Computed values

| Crystal | Symmetry | Functional | Remark | Highest-frequency Γ mode without LO–TO splitting [cm-1] |
|---|---|---|---|---|
| Hf2Co3Ni4 | C2/m | SevenNet-l3i5 (machine-learned potential) | without LO-TO splitting | 342 |
| TaW6Ru | P4/mmm | HSE06 | without LO-TO splitting | 225 |